1. amorphous In-Ga-Zn oxide (In:Ga:Zn = 4:1:1), defect-free: LAK on r2SCAN geometries (remark: such values missed their lab check, which had only other elements; a learned potential made the glass) average magnitude of the ¹¹⁵In quadrupole coupling constant C_Q (mean of 4 melt-quenched structures) 196 MHz, mean absolute ¹¹⁵In quadrupolar coupling constant C_Q (minimum of 4 quenched samples) 193 MHz, largest site-averaged ¹¹⁵In C_Q magnitude among 4 quenched models 206 MHz, scatter (1σ) of the mean size of the quadrupole coupling C_Q of ¹¹⁵In (over 4 quenched samples) 6 MHz
2. SiMe4 adsorbed on bare C54-TiSi2(001), molecular adsorbate, areal density 0.64 nm⁻²: r2SCAN+rVV10 (remark: the thin slab distorts; the surface is metastable, as it has a lower form) shortest H-Ti bond length between adsorbate and surface 2.40 Å, largest Si-C bond length change upon adsorption 0.016 Å, largest C-H bond length change upon adsorption 0.010 Å
3. (0001)-oriented β-Si₃N₄ with surface concentrations of 6.0 × 10¹⁴ OH/cm² and 6.0 × 10¹⁴ NH/cm², surface N atom (bonded to 3 Si; 2.8 Å below the surface's top heavy atom; one of 12 alike): PBEsol ΔSCF on r2SCAN+rVV10 geometries (remark: its lab check passed, but had no case like this; the surface is metastable, as it has a lower form) EB(N 1s) (E_vac = 0, calibrated to one experimental line) 403.13 eV
4. bare Ru(0001), ordered monolayer of the thiol C11H24OS (R-SH → RS* + ½ H2, R = 11-hydroxyundecyl), 4.54 molecules per nm², 2 per cell: BEEF-vdW on rev-vdW-DF2 geometries (remark: this kind of calculation missed its lab check; such changes were mostly too negative) coating-induced work function change -1.98 eV